With DFT (LDA), we obtain for orthorhombic Lu$_{2}$SSe$_{2}$ [Immm] a bulk modulus of 54 GPa.

With DFT (PBEsol), we obtain for monoclinic SnPb$_{2}$SiO$_{8}$ [C2/m] a bulk modulus of 167 GPa.

With PET-MAD-S 1.6 (machine-learned potential), we obtain for trigonal PbSi$_{4}$C$_{5}$ [P3m1] a bulk modulus of 182 GPa.

With DFT (PBEsol), we obtain for orthorhombic SrPdH$_{4}$ [Immm] a bulk modulus of 40 GPa.